Computed values

tetragonal Ca4MnO5 [I4/m]; PBEsol, on the structure from r2SCAN+U, of the electrons alone, at long wavelengths; n_PBEsol 2.089; birefringence Δn calculated with PBEsol 0.065
rhombohedral manganese carbodiimide [R-3m]; PBEsol, on the structure from r2SCAN, of the electrons alone, at long wavelengths; n_PBEsol 2.744; birefringence Δn calculated with PBEsol 1.306
orthorhombic gadolinium chromite [Pnma]; PBEsol, on the structure from r2SCAN, of the electrons alone, at long wavelengths; n_PBEsol 2.698; birefringence Δn calculated with PBEsol 0.057